HSE06-D3//r2SCAN+rVV10 predicts that NH2 on hydroxylated m-ZrO2(-111) (2.3 terminal OH, 2.3 bridging OH, 2.3 H2O per nm²) (adsorbed as the whole molecule, 0.75 per square nanometre) (remark: not checked against measurements) has a binding energy to the surface (negative if bound) of -1.01 eV.
r2SCAN+rVV10 gives Ru(EtCp)2 adsorbed on bare GaN(10-10) (adsorbed as the whole molecule, 0.55 per square nanometre) (remark: not checked against measurements; partly dissociated, with a bond stretched by over 18%) a binding energy to the surface (negative if bound) of -2.00 eV.
rev-vdW-DF2 predicts that atomic I adsorbed on Al/Ni-terminated NiAl(110) precovered with 7.5 I per nm² (0.94 nm² cell) (remark: this method missed its lab check on clean surfaces; the layer rearranges into a higher form than its reference, and a lower one may exist) has a ΔE_ads (negative for stable adsorption) of -1.64 eV and a ΔE_ads relative to the clean surface (positive = weaker adsorption) of 1.09 eV.
RPBE-D3//r2SCAN+rVV10 gives EtSH adsorbed on hydroxylated α-Al2O3(1-102), with 4.1 terminal OH and 4.1 bridging OH per nm² (coverage 0.82 per nm², intact) (remark: not checked against measurements; at best metastable, as a reacted form is lower in r2SCAN+rVV10) a binding energy to the surface (negative if bound) of -1.05 eV.
rev-vdW-DF2 gives CH3CH(CH3)OH adsorbed on Ru(0001) already carrying 11.8 F adatoms per square nanometre (1.02 nm² of surface per periodic cell) (remark: this method missed its lab check on clean surfaces) a ΔE_ads (negative for stable adsorption) of -1.56 eV and a ΔE_ads relative to the clean surface (positive = weaker adsorption) of -0.65 eV.
RPBE//rev-vdW-DF2 gives CH3Cl(ads) on RuAl(110) with Al/Ru termination (remark: the same calculation in rev-vdW-DF2 missed its lab check) a ΔE_ads (negative for stable adsorption) of -0.09 eV and an energy of formation from CH4(g), HCl(g) and H2(g) of 0.84 eV.
optB88-vdW//rev-vdW-DF2 predicts that MoI4 adsorbed on Mo(110) already carrying 10.7 H adatoms per square nanometre (1.12 nm² of surface per periodic cell) (remark: the same calculation in rev-vdW-DF2 missed its lab check on clean surfaces; it may split as it lands) has a ΔE_ads (negative for stable adsorption) of -5.45 eV.
HSE06-D3//r2SCAN+rVV10 gives AlEt3 adsorbed on Ge(100)-(2×1), with one OH and one H on each dimer, and every OH on the same side of the row (adsorbed as the whole molecule, 0.78 per square nanometre) (remark: not checked against measurements; counts from the monomer, though the vapour can be largely dimers; at best metastable, as a reacted form is lower in r2SCAN+rVV10) a binding energy to the surface (negative if bound) of -1.69 eV.
optB88-vdW//rev-vdW-DF2 predicts that SiBrI3 adsorbed on Mo/Si-terminated tetragonal MoSi2(110) (remark: the same calculation in rev-vdW-DF2 missed its lab check) has a ΔE_ads (negative for stable adsorption) of -3.19 eV and a formation energy referenced to gas-phase HBr, SiH4, HI and H2 of -6.01 eV.
r2SCAN+rVV10//rev-vdW-DF2 predicts that SiH4 adsorbed on Si-terminated NiSi2(111) precovered with 15.6 Ni per nm² (1.15 nm² cell) (remark: the same calculation in rev-vdW-DF2 missed its lab check on clean surfaces) has a ΔE_ads (negative for stable adsorption) of -2.01 eV.
RPBE//rev-vdW-DF2 predicts that CH3Br adsorbed on Si-terminated Mo5Si3(110) (remark: the same calculation in rev-vdW-DF2 missed its lab check) has a ΔE_ads (negative for stable adsorption) of 0.13 eV and an energy of formation from CH4(g), HBr(g) and H2(g) of 0.96 eV.
RPBE-D3//r2SCAN+rVV10 gives CO adsorbed on α-cristobalite SiO2(101) with 4.9 Si-H per nm² (adsorbed as the whole molecule, 0.61 per square nanometre) (remark: not checked against measurements) a binding energy to the surface (negative if bound) of -0.13 eV.
RPBE-D3//r2SCAN+rVV10 predicts that RuCp2 adsorbed on β-Si3N4(0001) with 6.0 Cl and 6.0 NH per nm² (coverage 0.67 per nm², intact) (remark: not checked against measurements) has a binding energy to the surface (negative if bound) of -0.42 eV.
rev-vdW-DF2 predicts that CHF3 adsorbed on bare TiN(111), ending in Ti (coverage 1.08 per nm², intact) (remark: the same calculation in r2SCAN+rVV10 missed its lab check) has a binding energy to the surface (negative if bound) of -0.17 eV.
optB88-vdW//rev-vdW-DF2 gives SiHCl3 adsorbed on the mixed cobalt/silicon-terminated (100) face of CoSi already covered with 8.5 chlorine atoms per square nanometer (1.17 nm² of surface per periodic cell) (remark: the same calculation in rev-vdW-DF2 missed its lab check on clean surfaces; the surface itself rearranges) a ΔE_ads (negative for stable adsorption) of -0.48 eV.
optB88-vdW//rev-vdW-DF2 gives CH3* on Rh(100) (remark: the same calculation in rev-vdW-DF2 missed its lab check) a ΔE_ads (negative for stable adsorption) of -2.13 eV and a formation energy referenced to gas-phase CH4 and H2 of 0.28 eV.
optB88-vdW//rev-vdW-DF2 predicts that CH3CH2CCH adsorbed on Co/Si-terminated CoSi2(110) (remark: the same calculation in rev-vdW-DF2 missed its lab check) has a ΔE_ads (negative for stable adsorption) of -2.56 eV and a formation energy referenced to gas-phase CH4 and H2 of 2.85 eV.
r2SCAN+rVV10//rev-vdW-DF2 predicts that a CH2CNH surface species on NiSi(010) with Ni and Si in the outermost layer (axis lengths b < a < c) (remark: the same calculation in rev-vdW-DF2 missed its lab check) has a ΔE_ads (negative for stable adsorption) of -3.26 eV and an energy of formation from CH4(g), NH3(g) and H2(g) of 1.52 eV.
r2SCAN+rVV10//rev-vdW-DF2 predicts that O3* on Ir(111) bearing 2.5 pre-adsorbed N,N′-dimethylacetamidinate (Me-amd) ligands per nm² (1.61 nm² cell, Me-amd: N,N'-dimethylacetamidinate) (remark: the same calculation in rev-vdW-DF2 missed its lab check on clean surfaces; includes a transfer of charge that depends on the cell, and is probably overstated; an adsorbed state may be short-lived; only a state on top of the layer, and a chemisorbed one may have been missed; it may split as it lands) has a ΔE_ads (negative for stable adsorption) of -1.30 eV.
optB88-vdW//rev-vdW-DF2 gives NO adsorbate on Al/Cu-terminated θ-phase CuAl2(101) (remark: the same calculation in rev-vdW-DF2 missed its lab check) a ΔE_ads (negative for stable adsorption) of -3.24 eV and an energy of formation from NH3(g), H2O(g) and H2(g) of 0.85 eV.
RPBE//rev-vdW-DF2 gives TaI5/Al3Ta(110) (Al termination, C2H5 precoverage 5.0 nm⁻²) (1.4 nm² of surface per periodic cell) (remark: the same calculation in rev-vdW-DF2 missed its lab check on clean surfaces) a ΔE_ads (negative for stable adsorption) of 0.46 eV.
rev-vdW-DF2//r2SCAN+rVV10 gives O3 adsorbed on fluorinated MgO(111), with 13.1 bridging F per nm² (coverage 1.09 per nm², intact) (remark: not checked against measurements) a binding energy to the surface (negative if bound) of -0.12 eV.
rev-vdW-DF2 gives SiH3N(CH3)2 adsorbed on silicon-terminated PtSi(011) (lattice axes b < a < c) with a precoverage of 15.8 Si per nm² (1.58 nm² of surface per periodic cell) (remark: this method missed its lab check on clean surfaces; the surface itself rearranges; the search may have missed a lower arrangement of the layer) a ΔE_ads (negative for stable adsorption) of -1.02 eV and a ΔE_ads relative to the clean surface (positive = weaker adsorption) of 0.36 eV.
ωB97M-V//r2SCAN+rVV10 predicts that the NbCl5/monoclinic HfO2(-111) adsorption system, bare surface (adsorbed as the whole molecule, 0.76 per square nanometre) (remark: not checked against measurements; at best metastable, as a reacted form is lower in r2SCAN+rVV10) has a binding energy to the surface (negative if bound) of -3.67 eV.
r2SCAN+rVV10//rev-vdW-DF2 gives TiI4 on Si-terminated C54 TiSi2(111) with a preadsorbed hydrogen density of 17.6 × 10¹⁴ atoms/cm² (1.36 nm² of surface per periodic cell) (remark: the same calculation in rev-vdW-DF2 missed its lab check on clean surfaces; the surface itself rearranges; it may split as it lands; the layer has a lower arrangement that the search missed; the search may have missed a lower arrangement of the layer; may include a further rebuilding of the surface) a ΔE_ads (negative for stable adsorption) of -0.63 eV.
r2SCAN+rVV10//rev-vdW-DF2 gives AlClF2 adspecies on the Al termination of Ni2Al3(10-11) (remark: the same calculation in rev-vdW-DF2 missed its lab check) a ΔE_ads (negative for stable adsorption) of -2.81 eV and an E_f (vs. Al(s), HCl(g), HF(g), H2(g)) of -6.39 eV.
RPBE//rev-vdW-DF2 gives SiHCl3 on the Si-terminated IrSi(011) surface (axes b < a < c) with a precoverage of 5.1 F per nm² (1.57 nm² of surface per periodic cell) (remark: the same calculation in rev-vdW-DF2 missed its lab check on clean surfaces) a ΔE_ads (negative for stable adsorption) of 0.44 eV and a ΔE_ads relative to the clean surface (positive = weaker adsorption) of 0.19 eV.
r2SCAN+rVV10//rev-vdW-DF2 predicts that CH4_ad on the CoAl(110) facet terminated by both Al and Co and already bearing Al(CH3) at a surface density of 6.6 nm⁻² (0.91 nm² of surface per periodic cell) (remark: the same calculation in rev-vdW-DF2 missed its lab check on clean surfaces; the slab's lower magnetic state isn't used) has a ΔE_ads (negative for stable adsorption) of -0.10 eV and a ΔE_ads relative to the clean surface (positive = weaker adsorption) of 0.02 eV.
RPBE//rev-vdW-DF2 gives CH2CCHCCH adsorbed on the mixed aluminum/iridium-terminated (110) face of IrAl already carrying 11.7 aluminum adatoms per square nanometer (1.02 nm² of surface per periodic cell) (remark: the same calculation in rev-vdW-DF2 missed its lab check on clean surfaces; the surface itself rearranges; an adsorbed state may be short-lived) a ΔE_ads (negative for stable adsorption) of -2.53 eV and a ΔE_ads relative to the clean surface (positive = weaker adsorption) of -0.30 eV.
RPBE-D3//r2SCAN+rVV10 gives InMe3 adsorbed on 4H-SiC(000-1), with one H on each top C atom (adsorbed as the whole molecule, 1.02 per square nanometre) (remark: not checked against measurements) a binding energy to the surface (negative if bound) of -0.57 eV.
rev-vdW-DF2 gives Al(CH3)3/Al3Ti(110) (Al termination, CH3CH(CH3)O precoverage 3.6 nm⁻²) (1.4 nm² of surface per periodic cell) (remark: this method missed its lab check on clean surfaces; an adsorbed state may be short-lived) a ΔE_ads (negative for stable adsorption) of -0.39 eV.
HSE06-D3//r2SCAN+rVV10 predicts that GaEt3 adsorbed on bare hexagonal La2O3(0001) (adsorbed as the whole molecule, 0.83 per square nanometre) (remark: not checked against measurements) has a binding energy to the surface (negative if bound) of -2.12 eV.